Computed values

Crystal & Symmetry & Method & Lowest optical phonon at the zone centre (negative if imaginary) [cm⁻¹] \\
\hline
tetragonal Mg₉InAl₂ & P4/mmm, #123 & SevenNet-0 (machine-learned potential) & 50.35 \\
orthorhombic LaZn₂AlGe & Imm2, #44 & PET-MAD-S 1.6 (machine-learned potential) & 60.50 \\